DFT results

β-Si3N4(0001) with 6.0 OH and 6.0 NH per nm², carrying the product of O-H* + RuCp2 → O-Ru(C5H5)* + CpH, reaction Ru(C5H5)* + H2 → RuH* + CpH, 1.50 nm² cell
functional: HSE06-D3(BJ)//r²SCAN+rVV10
remark: not checked against measurements; the slab has a lower form
overall reaction energy, separated reactants to separated products: 2.35 eV

(101) face of α-cristobalite (SiO2) bearing 4.9 single silanol groups per square nanometer, reaction Ru(PhEt)(Et-chd) → Ru(PhEt)* + Et-chd (with further changes of bonds; Ru(PhEt)(Et-chd) = (1-ethyl-1,4-cyclohexadiene)(ethylbenzene)ruthenium), lateral cell area: 1.63 nm²
functional: optB88-vdW//r²SCAN+rVV10
remark: not checked against measurements; other bonds change too
ΔE, separated reactants → adsorbed products: 0.06 eV
overall reaction energy, separated reactants to separated products: 0.50 eV
desorption energy of the gaseous by-product: 0.44 eV

clean Ru(0001) surface, bis(ethylcyclopentadienyl)ruthenium adsorbed on a full inhibitor layer of (diethylamino)trimethylsilane (bound by SiMe3(NEt2) → SiC7H18N* + ½ H2; 1.9 per nm²), lateral cell area: 1.57 nm²
functional: r²SCAN+rVV10
remark: not checked against measurements
adsorption energy of the intact molecule, negative when bound: -0.66 eV

a-HfO2 (6.7 OH/nm²), reaction C2H5S* + H2O → EtSH + OH* at a full inhibitor layer of ethanethiol (bound by EtSH + OH* → C2H5S* + H2O; 3.3 per nm²), lateral cell area: 1.19 nm²
functional: optB88-vdW//r²SCAN+rVV10
remark: r2SCAN+rVV10 missed its lab check on layers' densities and losses; one patch of a glass that a learned potential made; the reference surface relaxed to a lower form; the saddle may be that of another motion
activation energy from the adsorbed state: 0.66 eV
apparent activation energy relative to the separated reactants: 0.03 eV

0.50 ML O/W(110) in the (2×1) phase (3-fold hollow sites), reaction MoO2Cl2 → MoO2Cl* + Cl* at a full inhibitor layer of aniline (bound by aniline → C6H6N* + ½ H2; 3.5 per nm²), less one molecule per cell,, lateral cell area: 1.70 nm²
functional: r²SCAN+rVV10
remark: an unconfirmed saddle
transition-state Mo–Cl distance (reacting atoms): 2.56 Å
transition-state Mo–W distance (reacting atoms): 2.85 Å
transition-state Cl–W distance (reacting atoms): 2.73 Å

TiN(111) with the next layer's N sites all occupied by O, H on one in three O, and the product of WCl5 reacting at O-H* to give O-WCl4* and HCl, H2 adsorbed, surface cell area 0.93 nm², p = 10 Pa
functional: transition-state theory on r²SCAN+rVV10
remark: not checked against measurements; the precursor's own reaction is doubtful
log10(equilibrium coverage) of the molecularly adsorbed species at 250 °C, as a fraction of sites and with reactions neglected: -10.4

Si(100)-(2×1) surface with one OH and one H per dimer and all OH groups aligned on one side of the row, MoCl5 adsorbed on a full inhibitor layer of (dimethylamino)trimethylsilane (bound by SiMe3(NMe2) + H* → SiC3H9* + C2H7N; 3.4 per nm²), less one molecule per cell,, lateral cell area: 1.18 nm²
functional: transition-state theory on HSE06-D3(BJ)//r²SCAN+rVV10
remark: not checked against measurements; an electron may have moved between the precursor and the surface; its electronic state is in doubt; with estimated vibrations
Arrhenius E_des for intact molecular desorption at 400 °C: 1.00 eV
250 °C rate constant for desorption as the intact molecule, as log10(k/s⁻¹): 6.7
400 °C rate constant for desorption as the intact molecule, as log10(k/s⁻¹): 8.9
550 °C rate constant for desorption as the intact molecule, as log10(k/s⁻¹): 10.2

clean Pt(111) surface, reaction Ru(tmm)(CO)3 → Ru(tmm)(CO)2* + CO* (Ru(tmm)(CO)3 = tricarbonyl(trimethylenemethane)ruthenium) at a full inhibitor layer of 3-hexyne (bound by hexyne → C6H9* + ½ H2; 3.0 per nm²), surface cell area 1.67 nm², p = 10 Pa
functional: transition-state theory on rev-vdW-DF2//r²SCAN+rVV10
remark: not checked against measurements; a higher saddle may lie on the way; a surface atom is drawn up, over an unknown barrier; an unconfirmed saddle; the inhibitors move aside, over an unknown barrier; the product can fall back, so it assumes a further step that takes 1 s; with estimated vibrations
log10 of the net turnover frequency in s⁻¹ at 150 °C, neglecting competing reactions: -30.8
log10 of the net turnover frequency in s⁻¹ at 250 °C, neglecting competing reactions: -27.4
log10 of the net turnover frequency in s⁻¹ at 350 °C, neglecting competing reactions: -25.2

clean Mo(110) surface, reaction MoF6 → MoF5* + F* at a full inhibitor layer of aniline (bound by aniline → C6H6N* + ½ H2; 2.6 per nm²), surface cell area 1.54 nm², p = 10 Pa
functional: transition-state theory on rev-vdW-DF2//r²SCAN+rVV10
remark: not checked against measurements; each molecule is taken to wait as the bound ion; the adsorbed precursor is ionized, so this holds only at about one per cell; the inhibitors move aside, over an unknown barrier; the product can fall back, so it assumes a further step that takes 1 s; with estimated vibrations
log10 of the net turnover frequency in s⁻¹ at 250 °C, neglecting competing reactions: -4.0
log10 of the net turnover frequency in s⁻¹ at 400 °C, neglecting competing reactions: -3.5
log10 of the net turnover frequency in s⁻¹ at 550 °C, neglecting competing reactions: -4.5

hydroxylated monoclinic ZrO2(-111), with 4.5 bridging OH per nm², carrying the product of Ru(dmbd)(CO)3 → Ru(dmbd)(CO)2* + CO, reaction Ru(dmbd)(CO)2* + H2 → RuH(CO)2(dmbd·H)*, surface cell area 1.33 nm², p = 10 Pa
functional: transition-state theory on rev-vdW-DF2//r²SCAN+rVV10
remark: not checked against measurements; an unconfirmed saddle; with estimated vibrations
log k (base 10, k in s⁻¹) for the surface reaction from the adsorbed state at 250 °C: 0.5

a-InGaZnO4 (6.9 OH/nm²), reaction O-H* + Hf(NEtMe)4 → O-Hf(NEtMe)3* + HNEtMe (Hf(NEtMe)4 = tetrakis(ethylmethylamido)hafnium), lateral cell area: 2.33 nm²
functional: r²SCAN+rVV10
remark: this method missed its lab check on barriers; one patch of a glass that a learned potential made; other bonds change too; the slab has a lower form
apparent activation energy relative to the separated reactants: -2.52 eV

amorphous MoO3 with 4.1 OH/nm² (model of the native oxide on Mo), tetrakis(dimethylamido)hafnium adsorbed on a full inhibitor layer of pyridine (bound by pyridine → C5H4N* + H*; 2.0 per nm²), lateral cell area: 1.46 nm²
functional: r²SCAN+rVV10
remark: one patch of a glass that a learned potential made
shortest nitrogen–hydrogen distance, from the molecule to the surface: 1.65 Å
precursor Hf height above the top non-hydrogen atom of the undisturbed layer: 0.5 Å
total Bader charge of the adsorbed molecule: 0.11 e

disordered RuO2 layer on Ru(0001), with 3.8 OH per nm² (a model of ruthenium's native oxide), carrying the product of O-H* + MoO2Br2 → O-MoO2Br* + HBr, reaction MoO2Br* + H2 → MoHOBr(OH)*, 1.57 nm² cell, gas at 10 Pa
functional: transition-state theory on rev-vdW-DF2//r²SCAN+rVV10
remark: not checked against measurements; its electronic state is in doubt; one patch of a glass that a learned potential made; with estimated vibrations
log k (base 10, k in s⁻¹) for the surface reaction from the adsorbed state at 250 °C: -1.3

bare Cu(111), dicarbonyl(cyclopentadienyl)cobalt adsorbed on a full inhibitor layer of butanethiol (bound by BuSH → C4H9S* + ½ H2; 6.1 per nm²), 1.48 nm² cell, gas at 10 Pa
functional: transition-state theory on r²SCAN+rVV10
remark: not checked against measurements; with estimated vibrations
log10(equilibrium coverage) of the molecularly adsorbed species at 250 °C, as a fraction of sites and with reactions neglected: -10.4

bare TiSi2 (C54) (001), tricarbonyl(trimethylenemethane)ruthenium adsorbed on a full inhibitor layer of bis(dimethylamino)dimethylsilane (bound by SiMe2(NMe2)2 → SiC4H12N* + C2H6N*; 1.3 per nm²), lateral cell area: 1.57 nm²
functional: r²SCAN+rVV10
remark: not checked against measurements; includes a rearrangement of the surface; the adsorbed molecule has taken so much charge that it has all but reacted; the slab has a lower form
adsorption energy of the intact molecule, negative when bound: -1.65 eV

hydroxylated rutile SnO2(110) (4.7 terminal and 4.7 bridging OH per nm²), tetrakis(dimethylamido)hafnium adsorbed on a full inhibitor layer of (dimethylamino)trimethylsilane (bound by SiMe3(NMe2) + H* → SiC3H9* + C2H7N; 2.3 per nm²), less one molecule per cell,, lateral cell area: 1.29 nm²
functional: transition-state theory on optB88-vdW//r²SCAN+rVV10
remark: not checked against measurements; sensitive to the slab's thickness; with estimated vibrations
Arrhenius E_des for intact molecular desorption at 250 °C: 1.32 eV
150 °C rate constant for desorption as the intact molecule, as log10(k/s⁻¹): 3.4
250 °C rate constant for desorption as the intact molecule, as log10(k/s⁻¹): 6.4
350 °C rate constant for desorption as the intact molecule, as log10(k/s⁻¹): 8.4

Cl-covered Si0.5Ge0.5(100)-(2×1) in which both atoms of every dimer carry one Cl each, reaction SiCl4 → SiCl3* + Cl* (opening one of the surface's Si-Ge bonds), surface cell area 1.22 nm², p = 10 Pa
functional: transition-state theory on rev-vdW-DF2//r²SCAN+rVV10
remark: this method missed its lab check on sticking probabilities; one random arrangement of the alloy; the product can fall back, so it assumes a further step that takes 1 s
log10 of the net turnover frequency in s⁻¹ at 150 °C, neglecting competing reactions: -30.9
log10 of the net turnover frequency in s⁻¹ at 250 °C, neglecting competing reactions: -26.0
log10 of the net turnover frequency in s⁻¹ at 350 °C, neglecting competing reactions: -23.8
log10 of the net turnover frequency in s⁻¹ at 450 °C, neglecting competing reactions: -22.3

hydroxylated hexagonal La2O3(0001), with 10.0 OH per nm², reaction MoO2Cl2 → MoO2Cl* + Cl*, 1.20 nm² cell
functional: optB88-vdW//r²SCAN+rVV10
remark: r2SCAN+rVV10 missed its lab check on barriers; a higher saddle may lie on the way; an unconfirmed saddle; includes a surface proton's move; other bonds change too; the slab has a lower form; the surface has many forms, and lower ones may exist
activation energy from the adsorbed state: 0.09 eV

a-Al2O3 (7.2 OH/nm²), reaction [C6H6N]* + InMe3 → Me* + [C6H6N]InMe2 (InMe3 = trimethylindium) at a full inhibitor layer of aniline (bound by aniline + OH* → C6H6N* + H2O; 4.5 per nm²), lateral cell area: 1.11 nm²
functional: ωB97M-V//r²SCAN+rVV10
remark: not checked against measurements; one patch of a glass that a learned potential made; the slab has a lower form
apparent activation energy relative to the separated reactants: 1.31 eV
activation energy from the adsorbed state: 1.86 eV
ΔE, separated reactants → adsorbed products: 1.15 eV
overall reaction energy, separated reactants to separated products: 2.22 eV

clean Rh(111) surface, inhibitor layer of (dimethylamino)trimethylsilane (bound by SiMe3(NMe2) → SiC5H14N* + ½ H2), lateral cell area: 0.99 nm²
functional: RPBE//r²SCAN+rVV10
remark: r2SCAN+rVV10 missed its lab check on layers' densities and losses; its electronic state is in doubt
ΔE_rxn per added molecule, 0 → 1 nm⁻²: 0.94 eV

Cu2O(100) with 5.6×10¹⁴ cm⁻² bridging OH (copper native oxide model), reaction O-H* + MoO2(acac)2 → O-MoO2(acac)* + Hacac (MoO2(acac)2 = bis(acetylacetonato)dioxomolybdenum), lateral cell area: 1.43 nm²
functional: r²SCAN+rVV10
product-state length of the newly formed Mo–O bond: 1.86 Å